{"compound": "Cu3Sn", "space_group": "P6_3/mmc, No. 194", "system": "single-crystalline, (10-11) top surface, I ∥ [-12-10], specularity parameter p = 0 at all surfaces", "method": "r2SCAN + a Boltzmann size-effect model", "remark": "not checked against measurements; its bulk resistivity comes from a calculation that missed its lab check", "295 K resistivity of a 5 nm-thick film [μΩ-cm]": 16.0, "295 K resistivity of a 10 nm-thick film [μΩ-cm]": 12.0, "295 K resistivity of a 20 nm-thick film [μΩ-cm]": 9.83}
{"compound": "Ti-doped InGaZnO4 (R3m, 11.1% of Zn sites substituted, 1.4×10²¹ cm⁻³)", "system": "crystalline, Ga and Zn in distinct layers, ordered neutral dopants, lattice constants fixed at pristine r2SCAN values, SOC neglected", "method": "HSE06 on r2SCAN geometries", "remark": "not checked against measurements; the Fermi level is uncertain", "Fermi level position above the CBM [eV]": 1.334}
{"compound": "amorphous InGaZnO4", "system": "O atom (bonded to 2 In and 1 Ga; 2.77 Å from the defect) at an O vacancy holding one H (charge +1; as H on metal; the missing O was bonded to 3 In; nearest metals In at 2.0 Å, In at 2.1 Å, In at 2.3 Å, Zn at 3.1 Å and In at 3.1 Å)", "method": "LAK on r2SCAN geometries", "remark": "such values missed their lab check; a learned potential made the glass", "¹⁷O C_Q [MHz]": 4.71}
{"compound": "pristine Cu2O(111)", "system": "ordered monolayer of the thiol C12H23F3S (R-SH → RS* + H*, R = 12,12,12-trifluorododecyl, H* on a surface anion), grafting density 2.15 molecules/nm², 2 per simulation cell", "method": "BEEF-vdW on rev-vdW-DF2 geometries", "remark": "not checked against measurements; a non-stoichiometric surface may be more stable; includes a rearrangement of the surface", "average reaction energy per adsorbate (uncoated surface and gas as reference, negative = favourable) [eV]": -2.40}